[DFT-r2SCAN] V6WAl in Pm-3: interband ε2 (0.5 eV) = 132, interband ε2 (0.75 eV) = 102, interband ε2 (1 eV) = 73, interband ε2 (1.25 eV) = 52, interband ε2 (1.5 eV) = 42, interband ε2 (2 eV) = 27
[DFT-r2SCAN] tetragonal zirconium iridium zinc germanide ZrIr4Zn2Ge in No. 123: interband ε2 (3 eV) = 20, interband ε2 (5 eV) = 13
[DFT-r2SCAN] tetragonal Cu2AsSe4 in No. 111: interband ε2 (3 eV) = 6.3, interband ε2 (5 eV) = 5.5
[DFT-r2SCAN] orthorhombic Hf-Pt-Zn compound HfPtZn2 in No. 63: interband ε2 (0.5 eV) = 47, interband ε2 (0.75 eV) = 47, interband ε2 (1 eV) = 43, interband ε2 (1.25 eV) = 37, interband ε2 (1.5 eV) = 29, interband ε2 (2 eV) = 20